Simulation summary

Crystal; Symmetry; System; Functional; Remark; Result
Cd2Be4Se3Te3; P3m1; +1.6% biaxial strain in the (0001) plane; DFT-HSE06; -; "a-axis length 4.080 Å; unit-cell edge length c 20.00 Å; mass density 5.071 g cm⁻³; average nearest-neighbor distance 2.394 Å; minimum first-shell distance around Cd 2.604 Å; maximum first-shell Cd–neighbour separation r_max 2.779 Å"
PtSn₂S₃Se₃; P3m1; -; DFT (LDA); doubtful: it includes the strain energy of another functional's geometry; formation energy from the elements -0.4 eV per atom
ZnPd₂Fe; I4/mmm; 90° spiral magnetic order; DFT-PBEsol; -; "DOS near EF (about ±0.4 eV) 0.824 states/eV per atom; largest on-site spin moment 3.093 μB; energy relative to the FM-initialized state 94.36 meV per Fe atom"
VMnInCl₆; P312; -; optB86b-vdW; -; calculated Eg 0.0 eV
In₂NSb; P3m1; -; SCAN; -; DOS near EF (about ±0.2 eV) 0.338 states/eV per atom
PtPd₂Co₂; I4mm; -; EAM (force field); -; bulk modulus K 207 GPa
Ir₄Mn₅; I4/mmm; -; DFT-PBEsol; "not the ground state; doubtful"; "DOS near EF (about ±0.2 eV) 0.853 states/eV per atom; spin polarization P close to the Fermi level 15.47 %; largest on-site spin moment 2.443 μB"
C4H4I2ZnN2; Imma; at 6 GPa; HSE06+D3(BJ); -; electron effective mass 0.87 m0
HfZrSe2Te2; P-3m1; +0.5% biaxial strain in the (0001) plane; N12; -; DOS near EF (about ±0.4 eV) 0.251 states/eV per atom
Ti3Si4C7; R3m; at 4.5 GPa; DFT-r2SCAN; -; "energy at which optical absorption first reaches 10 per micrometre 1.523 eV; reflectivity at 589 nm 33.83 %; n(589 nm) 3.600; k at 589 nm 0.775; n(193 nm) 2.508; k at 193 nm 1.472"
SnMn₃; Pm3̄n; at the lattice parameters of V₃Sn; DFT-r2SCAN; -; "spin polarization P close to the Fermi level -36.64 %; arithmetic mean of the Voigt and Reuss shear moduli 71.11 GPa; modulus of elasticity (Hill average) 181.2 GPa; C11 288.5 GPa; C12 56.36 GPa; C44 50.65 GPa"
SiH8; I-4m2; at 0.5 GPa; MS1; doubtful; electron effective mass 0.82 m0
Y2GaAlN4; C2/m; +0.5% uniaxial strain along [010]; TASK; -; orientationally averaged effective hole mass (harmonic average) 0.601 m0
half-Heusler PtTiGe; F4̄3m; -; DFT (LDA); -; calculated minimum direct energy gap 1.768 eV
CuAsO₄; C2/m; -; DFT (LDA); doubtful: it includes the strain energy of another functional's geometry; formation energy from the elements -1.0 eV per atom
Lu3Co2Zn; P4/mmm; -; DFT-r2SCAN; without LO-TO splitting; highest Γ-point phonon frequency 173 cm^-1